Q: What does r²SCAN give for LuGa2Al2 (I4/mmm) (+1% biaxial strain in the (001) plane)?
A: The cell parameter a is 4.099 Å, the volumetric mass density is 6.603 g/cm3, the mean nearest-neighbour (NN) spacing is 2.618 Å, the shortest Ga nearest-neighbour distance is 2.404 Å, the distance from Ga to its farthest first-shell neighbor is 2.573 Å and the strain perpendicular to the (001) plane is -0.816 %.

Task: estimate the GGA-PBEsol result for Co6IrRh3Ru4 (Pm).
Answer: cell parameter a 4.538 Å, unit cell dimension b 2.621 Å, length of lattice vector c 14.70 Å, volumetric mass density 12.02 g/cm3, mean nearest-neighbour (NN) spacing 2.535 Å and conventional unit-cell parameter β 95.92 degrees

Q: What does r²SCAN give for C2CdFeO6 (R-3) (in the ferromagnetic phase)?
A: The cell parameter a is 4.813 Å, the length of lattice vector c is 15.72 Å, the volumetric mass density is 4.556 g/cm3 and the mean nearest-neighbour (NN) spacing is 1.472 Å.

Task: estimate the GGA-PBEsol result for B2Fe2Ni (P4/mbm).
Answer: cell parameter a 5.312 Å, length of lattice vector c 2.927 Å, volumetric mass density 7.720 g/cm3 and mean nearest-neighbour (NN) spacing 2.004 Å

Q: What does r²SCAN give for AlCo3Ge2Mo2W (Pm)?
A: The cell parameter a is 6.179 Å, the unit cell dimension b is 3.591 Å, the length of lattice vector c is 6.185 Å, the volumetric mass density is 10.11 g/cm3, the mean nearest-neighbour (NN) spacing is 2.423 Å and the conventional unit-cell parameter β is 119.8 degrees.

Task: estimate the r²SCAN result for Pd5NiGe4 (Pm) (-1.5% uniaxial strain along [100]).
Answer: cell parameter a 6.461 Å, unit cell dimension b 3.289 Å, length of lattice vector c 7.325 Å, volumetric mass density 9.402 g/cm3, mean nearest-neighbour (NN) spacing 2.441 Å and shortest Pd nearest-neighbour distance 2.447 Å

Q: What does r²SCAN give for Co2FeGa2Ir2Mn (P-4m2)?
A: The cell parameter a is 4.175 Å, the length of lattice vector c is 5.900 Å, the volumetric mass density is 12.15 g/cm3 and the mean nearest-neighbour (NN) spacing is 2.547 Å.

Q: What does r²SCAN give for Ce2Fe3Ge9La (Fmm2) (biaxially strained by +1% in the (001) plane)?
A: The cell parameter a is 6.123 Å, the unit cell dimension b is 18.38 Å, the length of lattice vector c is 9.831 Å, the volumetric mass density is 7.447 g/cm3, the mean nearest-neighbour (NN) spacing is 2.452 Å and the shortest Ge nearest-neighbour distance is 2.246 Å.

Task: estimate the HSE06+D3 result for C2H4N2Se2 (P21/c).
Answer: cell parameter a 4.191 Å, unit cell dimension b 8.377 Å, length of lattice vector c 8.343 Å, volumetric mass density 2.549 g/cm3, mean nearest-neighbour (NN) spacing 1.205 Å and conventional unit-cell parameter β 107.8 degrees

Q: What does r2SCAN+D3(BJ) give for Se10Sn3Zr2 (C2/m) (uniaxial [010] strain of -0.8%)?
A: The cell parameter a is 14.09 Å, the unit cell dimension b is 3.774 Å, the length of lattice vector c is 14.72 Å, the volumetric mass density is 5.640 g/cm3, the mean nearest-neighbour (NN) spacing is 2.674 Å and the shortest Zr nearest-neighbour distance is 2.644 Å.

Q: What does r²SCAN give for C7Ta4Zr3 (R3m)?
A: The cell parameter a is 3.225 Å, the length of lattice vector c is 55.48 Å, the volumetric mass density is 10.78 g/cm3, the mean nearest-neighbour (NN) spacing is 2.265 Å, the shortest C nearest-neighbour distance is 2.238 Å and the distance from C to its farthest first-shell neighbor is 2.347 Å.

Q: What does r2SCAN+rVV10 give for Ni2Se3 (R-3m) (at p = 4.5 GPa)?
A: The cell parameter a is 3.516 Å, the length of lattice vector c is 45.81 Å, the volumetric mass density is 7.199 g/cm3, the mean nearest-neighbour (NN) spacing is 2.328 Å and the average distance from the Se site to its 3 nearest neighbors is 2.335 Å.